In2Ga5Sb7 [Cm] / DFT-LDA / calculated occupied-unoccupied gap: 0.000 eV
kagome-staircase nickel orthovanadate, Ti_V defect, substitution level 1/4 / DFT (PBEsol) / total spin magnetic moment of the cell: 11 μB / largest on-site spin moment: 1.460 μB
PdIn2 (100) surface [I4/mcm], 9.8 Å slab / r2SCAN meta-GGA / work function φ: 4.02 eV
V2Cu5Ni [P-4m2] / r2SCAN meta-GGA / mean atomic volume: 11.8 Å^3/atom